Simulation summary

We ran HSE06 on r2SCAN+rVV10 geometries on P21/c-phase HfO₂ with 12.5% of cation sites Y, 6.25% of cation sites Ti and 3.12% of O sites vacant to compensate charge (no applied stress, one SQS realization with cell contents Hf₂₆Y₄Ti₂O₆₂) (remark: not checked against measurements; the polar phase is strongly distorted) and found that its shift of the highest occupied level from its position in the polar Pca2_1 phase, using anion alignment is 0.02 eV and its conduction band edge relative to that of the polar Pca21 phase, with levels aligned at the anions is -0.03 eV.

We ran HSE06 on r2SCAN+rVV10 geometries on antipolar o-Hf₀.₅Zr₀.₅O₂ (Pbca) doped with 12.5 cat.% Ta and with N on 6.25% of the anion sites (no applied stress, one SQS realization with cell contents Hf₁₄Zr₁₄Ta₄O₆₀N₄) (remark: not checked against measurements) and found that its shift of the highest occupied level from its position in the polar Pca2_1 phase, using anion alignment is 0.10 eV and its conduction band edge relative to that of the polar Pca21 phase, with levels aligned at the anions is -0.14 eV.

When vacancy-compensated Y-doped Hf₀.₂₅Zr₀.₇₅O₂ in the antipolar Pbca structure, 12.5% Y on cation sites, 3.12% V_O on O sites (no applied stress, one SQS realization with cell contents Zr₂₁Hf₇Y₄O₆₂) is calculated with HSE06 on r2SCAN+rVV10 geometries (remark: not checked against measurements; a more distorted form of the stress-free polar phase is lower), the shift of the highest occupied level from its position in the polar Pca2_1 phase, using anion alignment is -0.11 eV and the conduction band edge relative to that of the polar Pca21 phase, with levels aligned at the anions is 0.00 eV.

We ran HSE06 on r2SCAN+rVV10 geometries on t-phase (P42/nmc) Hf₀.₅Zr₀.₅O₂ with Si dopants on 6.25% of cation sites and non-charge-compensating vacancies on 1.56% of O sites (no applied stress, one SQS realization with cell contents Hf₁₅Zr₁₅Si₂O₆₃) (remark: not checked against measurements; the tetragonal cell is distorted, and is tetragonal only on average) and found that its shift of the highest occupied level from its position in the polar Pca2_1 phase, using anion alignment is 1.64 eV and its conduction band edge relative to that of the polar Pca21 phase, with levels aligned at the anions is 0.09 eV.

We ran HSE06 on r2SCAN+rVV10 geometries on germanium and titanium co-doped tetragonal-phase ZrO₂ (P42/nmc), at 6.25% and 6.25% of cation sites, respectively (no applied stress, one SQS realization with cell contents Zr₂₈Ge₂Ti₂O₆₄) (remark: not checked against measurements; the polar phase is strongly distorted) and found that its shift of the highest occupied level from its position in the polar Pca2_1 phase, using anion alignment is 0.04 eV and its conduction band edge relative to that of the polar Pca21 phase, with levels aligned at the anions is -0.15 eV.